Simulation summary

When Cd4MgSTe4 [Cm] is calculated with PBEsol, the calculated smallest direct gap is 0.790 eV.
We ran PBEsol on ScPd4ZnGa2 [I-4m2, no. 119] and found that its calculated Eg is 0.00 eV.
When D03 Fe3Ge (-1% biaxial strain in the (110) plane) is calculated with PBEsol, the crystal density is 9.032 g/cc, the average distance from each atom to its closest neighbor is 2.415 Å, the smallest first-neighbour distance of germanium is 2.415 Å, the distance from Ge to its farthest first-shell neighbor is 2.444 Å and the εzz (z normal to the (110) plane) is 0.763 %.
We ran PET-OMAD-S (machine-learned potential) on MgZnSiAl2 [I4mm] (remark: without LO-TO splitting) and found that its highest Γ-point phonon frequency is 388 1/cm.